Simulation summary

[B3LYP-D4/C-PCM] second TS of Si-N bond scission by the HF2⁻ ion in aqueous solution (Si(OH)3-NHSiH3 cluster model of silicon nitride), no further explicit waters, etchant at 1 mol/L, associative path; at this point: H transfer: silicon–nitrogen separation along the bond to the leaving group = 1.847 Å, imag. freq. (abs. value) = 95 cm^-1
[ωB97M-V/SMD//B3LYP-D4] the first transition state in the aqueous cleavage of the Si-N bond of Si(CH2SiH3)(OH)2-NHSiH3 (a cluster model of SiCN) by HF2⁻ with NH4⁺, 3 further explicit waters, etchant at 1 mol/L, its parts already together, associative path; at this point: Si-F forms: Wiberg bond order (WBO) of the silicon–nitrogen bond to the leaving group = 0.51, IAO charge on the central Si atom = 1.77 e, IAO atomic charge on the departing N atom = -0.95 e, Si-F Wiberg bond order (forming bond) = 0.14